DFT results

r2SCAN+rVV10 gives In24GeBi22Te (space group P4mm) a rigidity modulus of 16 GPa and a Young's modulus E of 42 GPa.
DFT-r2SCAN gives Fe10GaB3 (space group Fm-3m) a formation energy of -0.09 eV per atom.
DFT-r2SCAN predicts that a (1 1 -3)-oriented LaYCoAlO6 surface (space group Pc) (spin polarization neglected) has a γ_surf of 1.57 J/m^2.
DFT-r2SCAN gives a neutral Cd vacancy defect in RbCdAs (space group P63/mmc) a vacancy-induced change in total magnetic moment of 0.00 μB.